Simulation summary

With GGA-PBEsol, we obtain for the Sc-Au compound ScAu2 (space group No. 139) (remark: without LO-TO splitting) a highest Γ-point phonon frequency of 219 1/cm.